DFT results

crystal & method & ideal work of separation [J/m2] & shortest interatomic distance across the interface [Å] & interface dipole [eV] \\
\hline
trigonal MgO2H2(0001) on cubic CdTe(111)B, lattice match 2 & r2SCAN+rVV10 & 0.573 & 2.30 & -3.40 \\